Calculated properties

We ran rev-vdW-DF2 on the reaction IrCp(CO)2* → IrCp(CO)* + CO* on Ir(211) precovered with 7.7 O per nm² (simulation cell of 1.82 nm² in the surface plane) and found that its length of the breaking Ir-C bond in the transition state is 2.33 Å, its ν_imag of the transition state (magnitude, slab frozen) is 172 cm-1, its Q_ads^TS (Bader, net) is 0.00 e and its ZPE(TS) − ZPE(reactant state) is -0.01 eV.